In2BiSb (I-42d)
functional: r2SCAN+rVV10
one-dimensional rms displacement of In atoms at 0 K: 0.046 Å
one-dimensional rms displacement of Bi atoms at 0 K: 0.039 Å
one-dimensional rms displacement of Sb atoms at 0 K: 0.042 Å